First-principles data

HSE06+SOC gives the In0.9375Al0.0625As0.3125P0.6875/ZnSeTe (Te content 75%) heterojunction, (110) orientation, at the in-plane lattice constant of InAs0.5P0.5 a valence band offset ΔEv (positive if lower in ZnSe0.25Te0.75) of -0.0618 eV, a calculated Eg(In0.9375Al0.0625As0.3125P0.6875) of 0.995 eV and a calculated Eg(ZnSe0.25Te0.75) of 1.85 eV. HSE06+SOC gives the AlGaAs (Al content 31.25%)/ZnSe heterojunction, (110) orientation, at the in-plane lattice constant of GaAs a valence band offset ΔEv (positive if lower in ZnSe) of 0.824 eV, a calculated Eg(Al0.3125Ga0.6875As) of 1.72 eV and a calculated Eg(ZnSe) of 2.32 eV. a dielectric-dependent hybrid+SOC predicts that the PbZr0.25Sn0.75O3/Ba0.5Sr0.5Zr0.25Hf0.75O3 heterojunction, (001) orientation, at the in-plane lattice constant of PbZr0.25Sn0.75O3 has a valence band offset ΔEv (positive if lower in Ba0.5Sr0.5Zr0.25Hf0.75O3) of 0.915 eV, a calculated Eg(PbZr0.25Sn0.75O3) of 3.79 eV and a calculated Eg(Ba0.5Sr0.5Zr0.25Hf0.75O3) of 5.88 eV. a dielectric-dependent hybrid+SOC gives the β-(Al0.25Ga0.75)2O3/β-Al1.5In0.25Ga0.25O3 heterojunction, (−201) orientation, at the in-plane lattice constant of β-Al1.5Ga0.5O3 (remark: this method failed a lab check: barrier for holes) a valence band offset ΔEv (positive if lower in β-Al1.5In0.25Ga0.25O3) of 0.0541 eV. a dielectric-dependent hybrid+SOC gives the PbTiO3/CaSnO3 heterojunction, (001) orientation, at the in-plane lattice constant of Ba0.5Pb0.5TiO3 a valence band offset ΔEv (positive if lower in CaSnO3) of 1.83 eV, a calculated Eg(PbTiO3) of 2.42 eV and a calculated Eg(CaSnO3) of 4.94 eV. a dielectric-dependent hybrid+SOC gives the AgTaO3/SrSnO3 heterojunction, (001) orientation, at the in-plane lattice constant of GdScO3 a valence band offset ΔEv (positive if lower in SrSnO3) of 1.19 eV, a calculated Eg(AgTaO3) of 3.28 eV and a calculated Eg(SrSnO3) of 4.50 eV. HSE06+SOC gives the MgSe/GaAsSb (Sb content 75%) heterojunction, (110) orientation, at the in-plane lattice constant of InP a valence band offset ΔEv (positive if lower in GaAs0.25Sb0.75) of -2.60 eV, a calculated Eg(MgSe) of 3.53 eV and a calculated Eg(GaAs0.25Sb0.75) of 0.669 eV. HSE06+SOC predicts that In0.4375Al0.5625P/Zn0.75Mg0.25S0.25Se0.75 on Ge(110) has a valence band offset ΔEv (positive if lower in Zn0.75Mg0.25S0.25Se0.75) of 0.543 eV, a calculated Eg(In0.4375Al0.5625P) of 2.20 eV and a calculated Eg(Zn0.75Mg0.25S0.25Se0.75) of 2.71 eV. HSE06+SOC gives the Ge/Al0.875Ga0.125As0.8125Sb0.1875 heterojunction, (110) orientation, at the in-plane lattice constant of GaAs a valence band offset ΔEv (positive if lower in Al0.875Ga0.125As0.8125Sb0.1875) of 0.799 eV, a calculated Eg(Ge) of 0.711 eV and a calculated Eg(Al0.875Ga0.125As0.8125Sb0.1875) of 1.46 eV. a dielectric-dependent hybrid+SOC gives β-Al0.25Ga1.75O3/β-AlIn0.5Ga0.5O3 on β-AlIn0.5Ga0.5O3(−201) (remark: this method failed a lab check: barrier for holes) a valence band offset ΔEv (positive if lower in β-AlIn0.5Ga0.5O3) of -0.135 eV. HSE06+SOC gives the InGaAs (In content 56.25%)/In0.3125Al0.6875As0.875P0.125 heterojunction, (001) orientation, at the in-plane lattice constant of InP a valence band offset ΔEv (positive if lower in In0.3125Al0.6875As0.875P0.125) of 0.331 eV and a calculated Eg(In0.5625Ga0.4375As) of 0.601 eV. a dielectric-dependent hybrid+SOC predicts that the NaSbO3/K0.5Ag0.5TaO3 heterojunction, (001) orientation, at the in-plane lattice constant of SrTiO3 has a valence band offset ΔEv (positive if lower in K0.5Ag0.5TaO3) of -1.03 eV, a calculated Eg(NaSbO3) of 3.31 eV and a calculated Eg(K0.5Ag0.5TaO3) of 3.50 eV. a dielectric-dependent hybrid+SOC predicts that the BaHf0.25Ti0.75O3/PbSnO3 heterojunction, (001) orientation, at the in-plane lattice constant of SrHfO3 has a valence band offset ΔEv (positive if lower in PbSnO3) of -0.369 eV, a calculated Eg(BaHf0.25Ti0.75O3) of 3.35 eV and a calculated Eg(PbSnO3) of 3.03 eV. HSE06+SOC predicts that the In0.4375Ga0.5625As0.625P0.375/In0.4375Al0.375Ga0.1875P heterojunction, (001) orientation, at the in-plane lattice constant of GaAs has a valence band offset ΔEv (positive if lower in In0.4375Al0.375Ga0.1875P) of 0.645 eV and a calculated Eg(In0.4375Ga0.5625As0.625P0.375) of 1.20 eV. a dielectric-dependent hybrid+SOC predicts that the AgTaO3/NaSbO3 heterojunction, (001) orientation, at the in-plane lattice constant of CaTiO3 has a valence band offset ΔEv (positive if lower in NaSbO3) of 1.87 eV, a calculated Eg(AgTaO3) of 2.93 eV and a calculated Eg(NaSbO3) of 3.93 eV. a dielectric-dependent hybrid+SOC gives PbGeO3/NaSbO3 on La0.5Y0.5AlO3(001) a valence band offset ΔEv (positive if lower in NaSbO3) of 2.21 eV, a calculated Eg(PbGeO3) of 0.929 eV and a calculated Eg(NaSbO3) of 4.31 eV.